{"formula": "Au2InBi", "sg": "P-6m2", "xc": "vdW-DF-cx", "remark": "doubtful: it includes the strain energy of another functional's geometry", "alloy formation enthalpy from the P63/mmc parent compounds AuBi and AuIn [meV/atom]": 13.02}